First-principles data

Compound; Space group; Case; Functional; Remark; Result
monoclinic GaAlB4N6; #8; neutral Va_{N} center (site 6 of 6), 36-atom cell, chemical potentials of the pure elements; MACE-MPA-0 (machine-learned potential); -; defect formation energy 4.53 eV
trigonal BiVC2; #156; -; PBE+D3(BJ); -; density of states within about 0.2 eV of the Fermi energy 0.501 states/eV per atom
BiSbSeTe2; -; Zn_{Sb} center in a sheet, doped with 25% zinc; DFT (PBE); -; "out-of-plane distance between the outermost atoms 7.206 Å; ⟨d⟩ from the doped site to its 6 NNs 3.202 Å; relative change in area per atom -0.602 %"
rhombohedral InAlPAs; #160; neutral Al_{i} center, 28-atom cell, chemical potentials of the pure elements; PET-OMat-S (machine-learned potential); -; defect formation energy 2.42 eV
(110)-oriented CsCl-type CoFe surface; -; thickness t = 6.0 Å; DFT (r2SCAN); doubtful: it includes the strain energy of another functional's geometry; surface energy per unit area 2.68 J/m²
SiO2; -; (001) film, about 9 Å thick; HSEsol; -; IP 9.41 eV
TiNb2Al9; C2/m; neutral Al vacancy (site 4 of 4), 24-atom cell; DFT (LDA); -; "mean radial shift ⟨Δr⟩ of the defect's first neighbours (negative if inward) -0.021 Å; maximum host-atom displacement 0.077 Å"
TaNb3V2C6; C2/m; -; SevenNet-0 (machine-learned potential); -; "G_VRH 100.7 GPa; Young's modulus E in the Hill approximation 271.4 GPa"